Compound  Symmetry  Method  Remark  Energy of mixing ΔE_mix (reference states: W₂Mo₂S₂Te₅Se and W₂V₂S₂Te₅Se, both in space group Cm) [meV per atom]
triclinic W₂VMoS₂Te₅Se  P1, no. 1  PET-MAD-S 1.6 (machine-learned potential)  doubtful: it includes the strain energy of another functional's geometry  -6.955